RhNi4Ca2Sb3 (space group No. 115)
functional: r²SCAN
elastic shear modulus: 20.7 GPa
Young's modulus (Y): 58.1 GPa
universal anisotropy index A^U: 1.5

V2GaBiS6 (space group No. 11)
functional: r2SCAN+rVV10 shifted to the HSE06 gap
n(0): 2.94
electronic contribution to the dielectric constant: 8.65
real part of the complex refractive index at 589 nm: 3.33
birefringence in the long-wavelength limit: 0.214
birefringence at a wavelength of 589 nm: 1.134
photon energy at which the direct absorption coefficient reaches 1 μm⁻¹: 1.67 eV

KHgBC4N4 (space group No. 14)
functional: r²SCAN
main component Vzz of the EFG tensor at Hg: -95.2 ×10²¹ V/m²
EFG asymmetry parameter η at the Hg site: 0.01

AuIr2Sc4 (space group No. 166)
functional: r²SCAN
main component Vzz of the EFG tensor at Ir: 1.40 ×10²¹ V/m²
EFG asymmetry parameter η at the Ir site: 0.00
magnitude of CQ(Ir): 27.6 MHz
highest NQR transition frequency for Ir: 13.8 MHz
main component Vzz of the EFG tensor at Au: -1.36 ×10²¹ V/m²
EFG asymmetry parameter η at the Au site: 0.00

Au2Pd9Fe (space group No. 123)
functional: r2SCAN + spin-orbit coupling
magnetocrystalline anisotropy constant: -0.84 MJ/m³
E_MCA: -0.96 meV per magnetic atom

film of ZnSiAs2 (100) on GaP (100), lattice match 2
functional: r2SCAN+rVV10 with dielectric-dependent hybrid r2SCAN band edges
remark: not checked against measurements
conduction band discontinuity ΔEc (positive if higher in the film): -0.13 eV

27R-silicon carbide, electron transport
functional: HSE06 + spin-orbit coupling
peak τ-scaled power factor σS²/τ at 600 K under the constraint abs(S) ≥ 100 μV K⁻¹: 17 ×10¹⁰ W/(m K² s)
peak τ-scaled power factor σS²/τ at 900 K under the constraint abs(S) ≥ 100 μV K⁻¹: 28 ×10¹⁰ W/(m K² s)

PbYb (space group No. 123)
functional: r²SCAN
critical temperature Tc (Coulomb pseudopotential μ* = 0.10): 0.00 K
critical temperature Tc (Coulomb pseudopotential μ* = 0.16): 0.00 K